DFT results

We ran PBEsol on tetragonal W3Nb5 (space group No. 123) (remark: without LO-TO splitting) and found that its highest optical phonon frequency at Γ is 253 1/cm.

We ran r2SCAN on tetragonal Al5IrTi (space group No. 123) (remark: without LO-TO splitting) and found that its highest optical phonon frequency at Γ is 370 1/cm.

When orthorhombic AlInS2 (space group No. 62) is calculated with PET-OMat-S (machine-learned potential) (remark: without LO-TO splitting), the highest optical phonon frequency at Γ is 554 1/cm.

When rhombohedral AlGa2Bi2Sb5 (space group No. 160) is calculated with r2SCAN (remark: without LO-TO splitting), the highest optical phonon frequency at Γ is 312 1/cm.

When tetragonal Ni2STe (space group No. 115) (in the unit cell of Cu2STe) is calculated with HSE06 (remark: without LO-TO splitting), the highest optical phonon frequency at Γ is 303 1/cm.

When hexagonal CuAuCa2P2 (space group No. 187) ((10-10) in-plane biaxial strain of +1%, no out-of-plane cell relaxation) is calculated with SevenNet-0 (machine-learned potential) (remark: without LO-TO splitting), the highest optical phonon frequency at Γ is 298 1/cm.

When orthorhombic Ni3Rh2 (space group No. 71) is calculated with PBEsol (remark: without LO-TO splitting), the highest optical phonon frequency at Γ is 261 1/cm.

We ran PBEsol on tetragonal sodium bismuth fluoride (space group No. 141) (remark: without LO-TO splitting) and found that its highest optical phonon frequency at Γ is 429 1/cm.